When the reaction O-H* + MoCl5 → O-MoCl4* + HCl (first ligand exchange) on α-cristobalite SiO2(101) with 4.9 single Si-OH groups per nm² (1.63 nm² slab cell) is calculated with transition-state theory on HSE06-D3(BJ)//r²SCAN+rVV10 with a ωB97M-V cluster correction (remark: r2SCAN+rVV10 missed its lab check on barriers), the log10 of the rate of crossing the barrier in s⁻¹ (from the gas at 1 Torr, per free site, 200 °C) is 4.2, the log10 of the rate of crossing the barrier in s⁻¹ (from the gas at 1 Torr, per free site, 300 °C) is 3.3, the log10 of the rate of crossing the barrier in s⁻¹ (from the gas at 1 Torr, per free site, 400 °C) is 2.6, the log10 of the rate constant of crossing the barrier in s⁻¹ (from the adsorbed state, 100 °C) is 5.3, the log10 of the rate constant of crossing the barrier in s⁻¹ (from the adsorbed state, 200 °C) is 6.7 and the log10 of the rate constant of crossing the barrier in s⁻¹ (from the adsorbed state, 300 °C) is 7.6.
When the etch step (*N)2(*NH)Si(NH2) + H2O(g) → (*N)(*NH)Si(NH2)(OH) + *NH (H2O breaking the Si-N back bond (to *N)) on Si3N4 (amorphous, surface NH2: 4.3 nm⁻², surface NH: 4.3 nm⁻²) (Si site with initial Si-N bond lengths of 1.71, 1.71, 1.81 and 1.85 Å, cleavage of the 1.85 Å bond, 1.16 nm² surface cell) is calculated with transition-state theory on RPBE//r²SCAN+rVV10 (remark: r2SCAN+rVV10 missed its lab check on barriers; a higher saddle may lie on the way; its edge-sharing tetrahedra may be unusually reactive; one patch of a glass that a learned potential made; one site of one small amorphous model; the surface is metastable, as it has a lower form), the log10 of the rate of crossing the barrier in s⁻¹ (from the gas at 1 Torr, per free site, 25 °C) is -23.1, the log10 of the rate of crossing the barrier in s⁻¹ (from the gas at 1 Torr, per free site, 250 °C) is -12.6, the log10 of the rate of crossing the barrier in s⁻¹ (from the gas at 1 Torr, per free site, 600 °C) is -7.0 and the log10 of the rate constant of crossing the barrier in s⁻¹ (from the adsorbed state, 25 °C) is -14.5.
When the reaction SiHCl3(g) → SiHCl2* + Cl* (dissociative adsorption) at the two atoms of one dimer (bare Si and bare Si) on otherwise H-covered Si(001)-2×1, with one C atom just under the site (2.36 nm² cell) is calculated with transition-state theory on RPBE//r²SCAN+rVV10 (remark: r2SCAN+rVV10 missed its lab check on barriers), the log10 of the rate of crossing the barrier in s⁻¹ (from the gas at 1 Torr, per free site, 400 °C) is -2.9, the log10 of the rate of crossing the barrier in s⁻¹ (from the gas at 1 Torr, per free site, 600 °C) is -1.9, the log10 of the rate of crossing the barrier in s⁻¹ (from the gas at 1 Torr, per free site, 800 °C) is -1.3 and the log10 of the rate of crossing the barrier in s⁻¹ (from the gas at 1 Torr, per free site, 1000 °C) is -0.8.
We ran transition-state theory on HSE06-D3(BJ)//r²SCAN+rVV10 on the reaction Si2H6(g) → SiH3* + SiH3* (dissociative adsorption; SiH3 goes to the Si atom and SiH3 to the Ga atom) at the two atoms of one dimer (bare Si and bare Ga) on H/Si(001)-(2×1), H-covered everywhere but the reaction site (2.36 nm² slab cell) (remark: r2SCAN+rVV10 missed its lab check on barriers) and found that its log10 of the rate of crossing the barrier in s⁻¹ (from the gas at 1 Torr, per free site, 400 °C) is 2.6, its log10 of the rate of crossing the barrier in s⁻¹ (from the gas at 1 Torr, per free site, 600 °C) is 2.6, its log10 of the rate of crossing the barrier in s⁻¹ (from the gas at 1 Torr, per free site, 800 °C) is 2.6, its log10 of the rate of crossing the barrier in s⁻¹ (from the gas at 1 Torr, per free site, 1000 °C) is 2.7, its log10 of the rate constant of crossing the barrier in s⁻¹ (from the adsorbed state, 400 °C) is 8.7 and its log10 of the rate constant of crossing the barrier in s⁻¹ (from the adsorbed state, 600 °C) is 9.5.
We ran transition-state theory on r²SCAN+rVV10 on the reaction HCl(g) → Cl* + H* (dissociative adsorption) at the two atoms of one dimer (bare As and bare As) on bare c(4×4)β-reconstructed GaAs(001) surface (dimer located midway along its block, lateral cell area 1.28 nm²) (remark: this method missed its lab check on barriers) and found that its log10 of the rate of crossing the barrier in s⁻¹ (from the gas at 1 Torr, per free site, 400 °C) is -2.2, its log10 of the rate of crossing the barrier in s⁻¹ (from the gas at 1 Torr, per free site, 550 °C) is -1.2 and its log10 of the rate of crossing the barrier in s⁻¹ (from the gas at 1 Torr, per free site, 700 °C) is -0.5.
We ran transition-state theory on HSE06-D3(BJ)//r²SCAN+rVV10 with a ωB97M-V cluster correction on the etch step (*Si)(*SiH)2SiF + HCl(g) → (*Si)(*SiH)SiClF + *SiH2 (HCl breaking the Si-Si chain bond) on Si(110) with a single hydrogen atom chemisorbed on each first-layer silicon atom (periodic slab with a lateral area of 1.25 nm²) (remark: r2SCAN+rVV10 missed its lab check on barriers) and found that its log10 of the rate of crossing the barrier in s⁻¹ (from the gas at 1 Torr, per free site, 25 °C) is -26.3, its log10 of the rate of crossing the barrier in s⁻¹ (from the gas at 1 Torr, per free site, 250 °C) is -13.7, its log10 of the rate of crossing the barrier in s⁻¹ (from the gas at 1 Torr, per free site, 600 °C) is -6.9, its log10 of the rate constant of crossing the barrier in s⁻¹ (from the adsorbed state, 25 °C) is -20.2 and its log10 of the rate constant of crossing the barrier in s⁻¹ (from the adsorbed state, 250 °C) is -6.5.
When the reaction SiH3Cl(g) → SiH2Cl* + H* (dissociative adsorption; SiH2Cl goes to the Ge atom and H to the Si atom) at neighbouring atoms of two dimers in one row (bare Si and bare Ge) on clean Si(001)-2×1 (2.36 nm² cell) is calculated with transition-state theory on HSE06-D3(BJ)//r²SCAN+rVV10 (remark: r2SCAN+rVV10 missed its lab check on barriers; a state with two lone dangling bonds may have a lower, spin-polarized form), the log10 of the rate of crossing the barrier in s⁻¹ (from the gas at 1 Torr, per free site, 400 °C) is 1.7, the log10 of the rate of crossing the barrier in s⁻¹ (from the gas at 1 Torr, per free site, 600 °C) is 1.7, the log10 of the rate of crossing the barrier in s⁻¹ (from the gas at 1 Torr, per free site, 800 °C) is 1.8, the log10 of the rate of crossing the barrier in s⁻¹ (from the gas at 1 Torr, per free site, 1000 °C) is 1.9, the log10 of the rate constant of crossing the barrier in s⁻¹ (from the adsorbed state, 400 °C) is 7.8 and the log10 of the rate constant of crossing the barrier in s⁻¹ (from the adsorbed state, 600 °C) is 8.6.
We ran transition-state theory on RPBE//r²SCAN+rVV10 on the ligand transfer F* + SiCl4 → Cl* + SiFCl3, which hands Cl to a top Sn atom (originally bonded to 6 F) on SnF4(001) (1.65 nm² cell) (remark: r2SCAN+rVV10 missed its lab check on barriers) and found that its log10 of the rate of crossing the barrier in s⁻¹ (from the gas at 1 Torr, per free site, 150 °C) is -21.0, its log10 of the rate of crossing the barrier in s⁻¹ (from the gas at 1 Torr, per free site, 250 °C) is -16.8 and its log10 of the rate of crossing the barrier in s⁻¹ (from the gas at 1 Torr, per free site, 350 °C) is -14.0.
When the ligand transfer O* + COF2 → O-COF* + F*, which hands F to a top Mo atom (originally bonded to 6 O) on MoO3(010) (α phase, bare surface) (lateral cell area of 1.29 nm²) is calculated with transition-state theory on rev-vdW-DF2//r²SCAN+rVV10 (remark: not checked against measurements; the slab may be too thin), the log10 of the rate of crossing the barrier in s⁻¹ (from the gas at 1 Torr, per free site, 150 °C) is -14.6, the log10 of the rate of crossing the barrier in s⁻¹ (from the gas at 1 Torr, per free site, 250 °C) is -11.6, the log10 of the rate of crossing the barrier in s⁻¹ (from the gas at 1 Torr, per free site, 350 °C) is -9.5, the log10 of the rate constant of crossing the barrier in s⁻¹ (from the adsorbed state, 150 °C) is -5.5 and the log10 of the rate constant of crossing the barrier in s⁻¹ (from the adsorbed state, 250 °C) is -2.3.
We ran transition-state theory on r²SCAN+rVV10 on the etch step CH3Cl(g) → CH3 (on 1 N) + Cl (on 1 Ga) (CH3Cl breaking its C-Cl bond) on unpassivated GaN(10-10) surface (periodic slab with a lateral area of 0.99 nm²) (remark: not checked against measurements) and found that its log10 of the rate of crossing the barrier in s⁻¹ (from the gas at 1 Torr, per free site, 250 °C) is -3.4, its log10 of the rate of crossing the barrier in s⁻¹ (from the gas at 1 Torr, per free site, 600 °C) is -1.1, its log10 of the rate constant of crossing the barrier in s⁻¹ (from the adsorbed state, 25 °C) is -10.7, its log10 of the rate constant of crossing the barrier in s⁻¹ (from the adsorbed state, 250 °C) is -1.0 and its log10 of the rate constant of crossing the barrier in s⁻¹ (from the adsorbed state, 600 °C) is 4.2.
When the etch step HCl(g) → Cl (on 1 Si) + H (on 1 Co and 1 Si) (HCl breaking its H-Cl bond) on clean CoSi2(111) surface terminated by a Si-Co-Si trilayer (lateral cell area of 1.10 nm²) is calculated with transition-state theory on r²SCAN+rVV10 (remark: not checked against measurements), the log10 of the rate of crossing the barrier in s⁻¹ (from the gas at 1 Torr, per free site, 25 °C) is 4.4, the log10 of the rate of crossing the barrier in s⁻¹ (from the gas at 1 Torr, per free site, 250 °C) is 3.9, the log10 of the rate of crossing the barrier in s⁻¹ (from the gas at 1 Torr, per free site, 600 °C) is 3.8, the log10 of the rate constant of crossing the barrier in s⁻¹ (from the adsorbed state, 25 °C) is 10.2 and the log10 of the rate constant of crossing the barrier in s⁻¹ (from the adsorbed state, 250 °C) is 11.0.
We ran transition-state theory on HSE06-D3(BJ)//r²SCAN+rVV10 on the reaction SiH2Cl2(g) → SiHCl2* + H* (dissociative adsorption) at neighbouring atoms of two dimers in one row (bare Ge and bare Ge) on clean Ge(001)-(2×1) surface (2.56 nm² slab cell) (remark: r2SCAN+rVV10 missed its lab check on barriers) and found that its log10 of the rate of crossing the barrier in s⁻¹ (from the gas at 1 Torr, per free site, 300 °C) is 1.5, its log10 of the rate of crossing the barrier in s⁻¹ (from the gas at 1 Torr, per free site, 400 °C) is 1.5, its log10 of the rate of crossing the barrier in s⁻¹ (from the gas at 1 Torr, per free site, 500 °C) is 1.4, its log10 of the rate constant of crossing the barrier in s⁻¹ (from the adsorbed state, 300 °C) is 6.9, its log10 of the rate constant of crossing the barrier in s⁻¹ (from the adsorbed state, 400 °C) is 7.7 and its log10 of the rate constant of crossing the barrier in s⁻¹ (from the adsorbed state, 500 °C) is 8.3.
We ran transition-state theory on rev-vdW-DF2//r²SCAN+rVV10 on the reaction Ga(CH3)3(g) + H* → Ga(CH3)2* + CH4(g) (exchange with a surface group; the molecule's C atom bonds to the surface group's H atom, and the rest of the molecule stays on the surface) at a surface P atom on H-covered 2×2 InP(001) surface (one H atom per surface dimer, 1.39 nm² supercell) (remark: not checked against measurements) and found that its log10 of the rate of crossing the barrier in s⁻¹ (from the gas at 1 Torr, per free site, 400 °C) is -0.5, its log10 of the rate of crossing the barrier in s⁻¹ (from the gas at 1 Torr, per free site, 550 °C) is -0.3, its log10 of the rate of crossing the barrier in s⁻¹ (from the gas at 1 Torr, per free site, 700 °C) is -0.1, its log10 of the rate constant of crossing the barrier in s⁻¹ (from the adsorbed state, 400 °C) is 6.2, its log10 of the rate constant of crossing the barrier in s⁻¹ (from the adsorbed state, 550 °C) is 7.4 and its log10 of the rate constant of crossing the barrier in s⁻¹ (from the adsorbed state, 700 °C) is 8.2.
When the reaction PH3(g) → PH2* + H* (dissociative adsorption) at the two atoms of one dimer (bare Si and bare Si) on clean Si(001)-2×1 with one As atom just underneath the site (2.36 nm² slab cell) is calculated with transition-state theory on r²SCAN+rVV10 (remark: this method missed its lab check on barriers), the log10 of the rate of crossing the barrier in s⁻¹ (from the gas at 1 Torr, per free site, 600 °C) is 4.6, the log10 of the rate of crossing the barrier in s⁻¹ (from the gas at 1 Torr, per free site, 800 °C) is 4.3, the log10 of the rate of crossing the barrier in s⁻¹ (from the gas at 1 Torr, per free site, 1000 °C) is 4.0, the log10 of the rate constant of crossing the barrier in s⁻¹ (from the adsorbed state, 400 °C) is 7.3, the log10 of the rate constant of crossing the barrier in s⁻¹ (from the adsorbed state, 600 °C) is 8.5 and the log10 of the rate constant of crossing the barrier in s⁻¹ (from the adsorbed state, 800 °C) is 9.3.
We ran transition-state theory on r²SCAN+rVV10 on the reaction NH3 → NH2* + H* (dissociative adsorption) on (110)-oriented Mo surface carrying 50% of a monolayer of O in threefold hollows with 2×1 ordering (1.12 nm² slab cell) (remark: this method missed its lab check on barriers) and found that its log10 of the rate of crossing the barrier in s⁻¹ (from the gas at 1 Torr, per free site, 300 °C) is 4.3, its log10 of the rate of crossing the barrier in s⁻¹ (from the gas at 1 Torr, per free site, 400 °C) is 4.0, its log10 of the rate constant of crossing the barrier in s⁻¹ (from the adsorbed state, 100 °C) is 1.2, its log10 of the rate constant of crossing the barrier in s⁻¹ (from the adsorbed state, 200 °C) is 3.6, its log10 of the rate constant of crossing the barrier in s⁻¹ (from the adsorbed state, 300 °C) is 5.1 and its log10 of the rate constant of crossing the barrier in s⁻¹ (from the adsorbed state, 400 °C) is 6.2.
When the reaction O-ZnEt* + N2O → O-Zn(OEt)* + N2 (oxidant's insertion; following O-H* + ZnEt2 → O-ZnEt* + C2H6; the grafted Zn is bonded to one O and one OH of the surface) on hydroxylated wurtzite ZnO(0001), with 5.6 bridging OH per nm² (1.08 nm² cell) is calculated with transition-state theory on HSE06-D3(BJ)//r²SCAN+rVV10 (remark: not checked against measurements; a structure isn't fully relaxed; the polar slab has an unscreened field), the log10 of the rate of crossing the barrier in s⁻¹ (from the gas at 1 Torr, per free site, 100 °C) is -19.1, the log10 of the rate of crossing the barrier in s⁻¹ (from the gas at 1 Torr, per free site, 200 °C) is -14.4, the log10 of the rate of crossing the barrier in s⁻¹ (from the gas at 1 Torr, per free site, 300 °C) is -11.3, the log10 of the rate of crossing the barrier in s⁻¹ (from the gas at 1 Torr, per free site, 400 °C) is -9.1, the log10 of the rate constant of crossing the barrier in s⁻¹ (from the adsorbed state, 100 °C) is -12.6 and the log10 of the rate constant of crossing the barrier in s⁻¹ (from the adsorbed state, 200 °C) is -7.2.
When the reaction C2H2(g) → C2H2* (addition to dangling bonds; one C atom bonds to each site) at two neighbouring top atoms (bare C and bare C) on otherwise H-covered diamond(111) (0.88 nm² cell) is calculated with transition-state theory on r²SCAN+rVV10 (remark: this method missed its lab check on barriers; a spin crossing wasn't calculated; a structure isn't fully relaxed; its electronic state is in doubt), the log10 of the rate of crossing the barrier in s⁻¹ (from the gas at 1 Torr, per free site, 700 °C) is 4.0, the log10 of the rate of crossing the barrier in s⁻¹ (from the gas at 1 Torr, per free site, 900 °C) is 4.0 and the log10 of the rate of crossing the barrier in s⁻¹ (from the gas at 1 Torr, per free site, 1100 °C) is 4.0.